RbLa2CuTeSe3 (Cmcm), element: Rb by PBEsol, harmonic -> one-dimensional root mean square displacement of rubidium atoms at 298 K (PBEsol) 0.155 Å